Computed values

| formula | symmetry | system | method | remark | result |
|---|---|---|---|---|---|
| MgLaGeSi | No. 141 | B in an interstitial position | r2SCAN | - | ΔV_rel(B_i) 21.8 Å³; net spin moment change of the simulation cell after inserting one boron atom 0.00 Bohr magnetons |
| ZnZr₄Si(110) | No. 124 | - | r2SCAN | - | surface energy 2.02 J m-2 |
| WLu₂O₆(013) | No. 13 | - | r2SCAN | - | surface energy 1.02 J m-2 |
| V₂Tm₂O₇ | No. 227 | - | r2SCAN | 4f levels left out | calculated electronic band gap 0.00 eV |
| MgGa2SnN4 | Pmn21 | - | r²SCAN+rVV10 | - | K0 165 GPa |
| Ag3O4 | P21/c | - | r2SCAN | - | modulus of rigidity (G) 30 GPa; E-modulus 79 GPa |
| Ti₂HfO₆(110) | No. 60 | - | r2SCAN | - | surface energy 1.12 J m-2 |
| ordered Hg₀.₂Zn₀.₈S | No. 160 | - | r²SCAN+rVV10 | - | net magnetic moment μ 0.00 Bohr magnetons per atom |